Computed values

Formula; System; Functional; Remark; Result
non-crystalline Al2O3 with 7.2 surface OH groups per square nanometer; "reaction WOCl4 → WOCl3* + Cl* at a full inhibitor layer of aniline (bound by aniline + OH* → C6H6N* + H2O; 4.5 per nm²), less one molecule per cell,, cell footprint 1.11 nm²"; rev-vdW-DF2//r²SCAN+rVV10; "not checked against measurements; from a constrained structure, not a true saddle; one patch of a glass that a learned potential made; the slab has a lower form"; "TS energy relative to separated reactants 1.49 eV; barrier height measured from the adsorbed state 2.08 eV; transition-state destabilization by the inhibitor (positive if raised), inhibited minus uninhibited surface at their respective best sites 2.34 eV"
non-crystalline SiO2 with 4.1 surface OH groups per square nanometer; "reaction O-[C5H10F3Si]* + MoCl5 → O-MoCl4* + [C5H10F3Si]Cl at a full inhibitor layer of (dimethylamino)dimethyl(3,3,3-trifluoropropyl)silane (bound by SiMe2(C2H4CF3)(NMe2) + H* → SiC5H10F3* + C2H7N; 2.1 per nm²), cell footprint 1.45 nm²"; r²SCAN+rVV10; "not checked against measurements; one patch of a glass that a learned potential made; the slab has a lower form"; "TS energy relative to separated reactants 1.61 eV; barrier height measured from the adsorbed state 2.24 eV; reaction energy to the adsorbed products, relative to the separated reactants 0.25 eV; reaction energy between isolated reactants and isolated products 0.36 eV"
non-crystalline HfO2 with 6.7 surface OH groups per square nanometer; reaction SiMe2(nOct)(NMe2) → SiMe2(nOct)* + NMe2* (SiMe2(nOct)(NMe2) = (dimethylamino)dimethyl(octyl)silane), cell footprint 2.39 nm²; rev-vdW-DF2//r²SCAN+rVV10; "r2SCAN+rVV10 missed its lab check on barriers; one patch of a glass that a learned potential made"; TS energy relative to separated reactants 0.00 eV
pristine Ru(0001); "reaction Ru(acac)2(CO)2 → Ru(acac)(CO)2* + acac* (Ru(acac)2(CO)2 = bis(acetylacetonato)dicarbonylruthenium) at a full inhibitor layer of butanethiol (bound by BuSH → C4H9S* + ½ H2; 5.7 per nm²), cell footprint 1.57 nm²"; optB88-vdW//r²SCAN+rVV10; "not checked against measurements; a structure isn't fully relaxed; a surface atom is drawn up, over an unknown barrier; from a constrained structure, not a true saddle"; "TS energy relative to separated reactants 6.91 eV; barrier height measured from the adsorbed state 7.72 eV; transition-state destabilization by the inhibitor (positive if raised), inhibited minus uninhibited surface at their respective best sites 9.52 eV"
clean C54-TiSi2(001) surface; "reaction Ru(C6H6)(chd) → C12H13Ru* + H* (by C-H scission; Ru(C6H6)(chd) = (benzene)(1,3-cyclohexadiene)ruthenium), cell footprint 1.57 nm²"; r²SCAN+rVV10; "this method missed its lab check on barriers; a higher saddle may lie on the way; the slab has a lower form"; TS energy relative to separated reactants -2.54 eV
a-Si3N4 with 4.3 NH2/nm² and 4.3 NH/nm²; "reaction N-H* + Hf(NMe2)4 → N-Hf(NMe2)3* + HNMe2 (Hf(NMe2)4 = tetrakis(dimethylamido)hafnium) at a full inhibitor layer of octylphosphonic acid (bound by OctPO3H2 + NH2* → PC8H18O3* + NH3; 4.3 per nm²), less one molecule per cell,, cell footprint 1.16 nm²"; optB88-vdW//r²SCAN+rVV10; "not checked against measurements; from a constrained structure, not a true saddle; its edge-sharing tetrahedra may be unusually reactive; one patch of a glass that a learned potential made; the reference layer relaxed to a lower form; the slab has a lower form"; "TS energy relative to separated reactants 4.62 eV; barrier height measured from the adsorbed state 5.55 eV; transition-state destabilization by the inhibitor (positive if raised), inhibited minus uninhibited surface at their respective best sites 5.56 eV"
Cu2O(100) with a bridging OH density of 5.6 nm⁻², as a model of the native oxide on Cu; "reaction Ru(cymene)(chd) → C16H21Ru* + H* (by C-H scission, and then H2O leaves to the gas, taking the surface's OH with it; Ru(cymene)(chd) = (1,3-cyclohexadiene)(p-cymene)ruthenium), cell footprint 1.43 nm²"; r²SCAN+rVV10; "this method missed its lab check on barriers; a lower path may exist"; TS energy relative to separated reactants 0.26 eV
TiN(100) (clean surface); "reaction [C3H3N2]* + Ru(EtCp)2 → EtCp* + [C3H3N2]Ru(EtCp)* (Ru(EtCp)2 = bis(ethylcyclopentadienyl)ruthenium) at a full inhibitor layer of imidazole (bound by imidazole → C3H3N2* + ½ H2; 3.9 per nm²), cell footprint 1.78 nm²"; r²SCAN+rVV10; "not checked against measurements; from a constrained structure, not a true saddle; other bonds change too"; "TS energy relative to separated reactants 0.83 eV; barrier height measured from the adsorbed state 1.73 eV"
bare cubic TaN(100), distorted; "reaction Hf(NMe2)4 → C8H23HfN4* + H* (by C-H scission, on the surface's metal atoms; Hf(NMe2)4 = tetrakis(dimethylamido)hafnium) at a full inhibitor layer of ethanol (bound by EtOH → C2H5O* + ½ H2; 7.8 per nm²), less one molecule per cell,, 1.54 nm² cell"; r²SCAN+rVV10; "not checked against measurements; the ideal slab's distortion is peculiar to this cell"; "TS energy relative to separated reactants 1.77 eV; transition-state destabilization by the inhibitor (positive if raised), inhibited minus uninhibited surface at their respective best sites 5.20 eV"
pristine Cu(111); "reaction [C6H6N]* + TiBr4 → Br* + [C6H6N]TiBr3 at a full inhibitor layer of aniline (bound by aniline → C6H6N* + ½ H2; 5.4 per nm²), cell footprint 1.48 nm²"; rev-vdW-DF2//r²SCAN+rVV10; "not checked against measurements; a lower path may exist; from a constrained structure, not a true saddle"; "TS energy relative to separated reactants 5.68 eV; barrier height measured from the adsorbed state 6.07 eV"
pristine Mo(110); "reaction Mo(CO)6 → Mo(CO)5* + CO* at a full inhibitor layer of butyltrihydroxysilane (bound by Si(nBu)(OH)3 → SiC4H11O3* + ½ H2; 5.2 per nm²), cell footprint 1.54 nm²"; optB88-vdW//r²SCAN+rVV10; "not checked against measurements; an inhibitor lifts off the surface, over an unknown barrier; from a constrained structure, not a true saddle; includes a rearrangement of the surface; other bonds change too; the inhibitors move aside, over an unknown barrier; the reference layer relaxed to a lower form"; "TS energy relative to separated reactants 6.61 eV; barrier height measured from the adsorbed state 7.15 eV; transition-state destabilization by the inhibitor (positive if raised), inhibited minus uninhibited surface at their respective best sites 10.93 eV"
(0001) surface of wurtzite CoO bearing 5.7 bridging OH groups per square nanometre, representing cobalt native oxide; "reaction Ru(tmm)(CO)3 → C7H5O3Ru* + H* (by C-H scission, and then H2O leaves to the gas; Ru(tmm)(CO)3 = tricarbonyl(trimethylenemethane)ruthenium) at a full inhibitor layer of 3-hexyne (bound by hexyne + H* → C6H11*; 2.8 per nm²), less one molecule per cell,, cell footprint 1.40 nm²"; optB88-vdW//r²SCAN+rVV10; "not checked against measurements; from a constrained structure, not a true saddle; the highest top is that of the by-product's leaving; the true top may be higher; this method nearly closes the oxide's gap"; "TS energy relative to separated reactants 1.04 eV; barrier height measured from the adsorbed state 1.85 eV; energy of an earlier top, at which the bonds change (relative to the separated reactants) 0.25 eV"
monoclinic ZrO2(-111), hydroxylated (4.5 bridging OH per nm²); "reaction [C2H3O2]* + HfCl4 → Cl* + [C2H3O2]HfCl3* at a full inhibitor layer of acetic acid (bound by AcOH + OH* → C2H3O2* + H2O; 4.5 per nm²), less one molecule per cell,, cell footprint 1.33 nm²"; optB88-vdW//r²SCAN+rVV10; "not checked against measurements; a higher saddle may lie on the way; an unconfirmed saddle"; "TS energy relative to separated reactants -1.87 eV; barrier height measured from the adsorbed state 0.29 eV"
pristine Co(0001); reaction Ru(acac)3 → Ru(acac)2* + acac* (Ru(acac)3 = tris(acetylacetonato)ruthenium), cell footprint 1.47 nm²; RPBE//r²SCAN+rVV10; "r2SCAN+rVV10 missed its lab check on barriers; from a constrained structure, not a true saddle"; TS energy relative to separated reactants 2.46 eV
non-crystalline TiO2 with 4.1 surface OH groups per square nanometer; "reaction O-H* + TiCl4 → O-TiCl3* + HCl at a full inhibitor layer of (dimethylamino)trimethylsilane (bound by SiMe3(NMe2) + H* → SiC3H9* + C2H7N; 3.4 per nm²), less one molecule per cell,, cell footprint 1.46 nm²"; HSE06-D3(BJ)//r²SCAN+rVV10; "not checked against measurements; one patch of a glass that a learned potential made"; "TS energy relative to separated reactants -0.40 eV; barrier height measured from the adsorbed state 0.83 eV; transition-state destabilization by the inhibitor (positive if raised), inhibited minus uninhibited surface at their respective best sites 0.90 eV; reaction energy to the adsorbed products, relative to the separated reactants -1.07 eV; reaction energy between isolated reactants and isolated products -0.72 eV"
bare W(110); "reaction [C5H14NSi]* + Al(iBu)3 → iBu* + [C5H14NSi]Al(iBu)2* (Al(iBu)3 = triisobutylaluminium) at a full inhibitor layer of (dimethylamino)trimethylsilane (bound by SiMe3(NMe2) → SiC5H14N* + ½ H2; 2.0 per nm²), 1.48 nm² cell"; optB88-vdW//r²SCAN+rVV10; not checked against measurements; "TS energy relative to separated reactants 1.80 eV; barrier height measured from the adsorbed state 2.85 eV; reaction energy to the adsorbed products, relative to the separated reactants 0.55 eV"